First-principles data

Crystal, Space group, Case, Functional, Result
zinc blende ZnS, "F4̄3m, #216", Pt atom occupying a Zn lattice site, DFT-HSE06, "nearest-neighbour Pt–S distance, charge state +1 2.35 Å; platinum displacement from the lattice site in the +1 charge state 0.04 Å; nearest-neighbour Pt–S distance, charge state 0 2.34 Å; platinum displacement from the lattice site in the 0 charge state 0.29 Å; nearest-neighbour Pt–S distance, charge state -1 2.28 Å; platinum displacement from the lattice site in the -1 charge state 0.71 Å"
1T-hafnium(IV) sulfide, -, Pt atom occupying a Hf lattice site, r2SCAN+rVV10, "nearest-neighbour Pt–S distance, charge state 0 2.43 Å; platinum displacement from the lattice site in the 0 charge state 0.00 Å; nearest-neighbour Pt–S distance, charge state -1 2.42 Å; platinum displacement from the lattice site in the -1 charge state 0.00 Å; nearest-neighbour Pt–S distance, charge state -2 2.40 Å; platinum displacement from the lattice site in the -2 charge state 0.07 Å"